Calculated properties

We ran DFT-LDA on a sheet of In4Se3S (space group C2/m) (2 layers) and found that its electron affinity is 4.9 eV.

When P$_{\mathrm{Mo}}^{0}$ in molybdenum phosphide (space group P3m1) (36-atom cell) is calculated with GGA-PBE, the average nearest-neighbor outward relaxation at the defect site is -0.010 angstrom and the largest host-atom relaxation distance is 0.071 angstrom.

When AlTaO4 (space group C2/m) is calculated with GGA-PBEsol, the ΔE$_f$ is -3.0 eV per atom.

We ran vdW-DF on S$_{\mathrm{C}}$ in Ti$_4$C$_3$N (space group Pm-3m) (1 in 12) and found that its density of states N(E) averaged over approximately E$_F$ ± 0.4 eV is 0.281 states/eV per atom.

We ran HSE06@PBE on the (11-20) surface of CdZn$_2$Se$_3$ (space group P3m1) (6.2 Å film) and found that its calculated E$_g$^dir is 2.560 eV.

When H$_{\mathrm{i}}^{0}$ in thortveitite-type magnesium pyroarsenate (space group C2/m) (33-atom cell) is calculated with GGA-PBE, the total spin magnetic moment of the cell is 1 μ_B and the largest atomic spin magnetic moment is 0.312 μ_B.

We ran r²SCAN on Bi substituting for Ti in HfZr2TiO8 (space group Pm) (1 in 4) (remark: doubtful) and found that its total spin magnetic moment of the cell is 0.995 μ_B.

We ran GGA-PBE on Si$_{\mathrm{As}}$ in CaNi$_2$As$_2$ (space group I4/mmm) (1 in 10) and found that its density of states N(E) averaged over approximately E$_F$ ± 0.4 eV is 0.554 states/eV per atom.

We ran DFT-LDA on a nanosheet of Janus PtSSe (space group P3m1) (1 layer) (remark: doubtful) and found that its electron affinity is 4.8 eV.

We ran WC on the (110) surface of manganese (space group Fm-3m) (12.4 Å film) (remark: doubtful) and found that its work function is 4.4 eV. Measurements on Mn (α, I-43m) find a work function of 3.83 eV.

When the (100) surface of ordered W$_{0.6}$Mo$_{0.4}$ (space group C2/m) (6.5 Å film) is calculated with GGA-PBE, the work function is 4.4 eV.

We ran GGA-PBEsol on Al$_{\mathrm{W}}^{0}$ (next to 8 Al and 4 Ni) in W$_2$NiAl$_5$ (space group P4/mmm) (32-atom cell, from the pure elements) and found that its E$_f$ is 0.0 eV.